Simulation summary

| Crystal | Space group | Case | Method | Remark | Result |
|---|---|---|---|---|---|
| TiNBr | R-3m | on the lattice of ZrNBr | DSH | - | calculated band gap 2.63 eV |
| SnSi₃C₂Ge₂ | Cm | pressurized to 6 GPa | r2SCAN | - | lattice constant a 11.12 Å; lattice constant b 3.120 Å; lattice constant c 7.102 Å; density 5.072 g/cm³; mean distance to the nearest neighbour 2.047 Å; shortest distance from Ge to its first shell of neighbours 2.313 Å |
| CuFeBr₂I₂ | P1 | +2% (001) biaxial strain, out-of-plane dimension fixed | PBEsol | doubtful: two programs disagree under PBEsol | electron effective mass 3.48 electron masses |
| Pb₄Ga₄GeS₁₂ | P4̄2₁c | (001) in-plane biaxial strain of +2.4% | HSE06 | - | strain normal to the (001) plane -1.611 % |
| Pb₄Cu₄TeSSe₄ | P1̄ | - | MACE-MPA-0 (machine-learned potential) | - | volume 24.5 Å³ per atom |
| CoNi₄Ag₃ | P4mm | (100) in-plane biaxial strain of +3% | v2-sregTM | - | density of states within about 0.2 eV of the Fermi level 0.917 states/eV per atom; spin polarisation near the Fermi level -63.12 %; largest spin moment on one atom 1.914 μB |
| Ga₂AlAs₃ | I4̄m2 | - | HSE06@PBE | - | calculated smallest direct gap 1.634 eV |
| TaRu₈ | I4/mmm | - | PET-MAD-S 1.6 (machine-learned potential) | - | formation energy 0.02 eV per atom |
| HfNbCoGe₂ | C2/m | - | PBEsol | - | density of states within about 0.2 eV of the Fermi level 0.548 states/eV per atom |
| 8H-SiC | - | +5.4% shear deformation between [112̄0] and [11̄00] | PET-OMAD-S+D3(BJ) (machine-learned potential) | - | energy relative to the unstrained cell 16.41 meV/atom; shear stress 9.627 GPa |
| HfSSe | P63mc | - | rev-vdW-DF2 | - | bulk modulus 36 GPa |
| Bi2Te3-type In₂Te₃ | R3̄m | - | HSE06+D3(BJ) | - | density of states within about 0.2 eV of the Fermi level 0.175 states/eV per atom |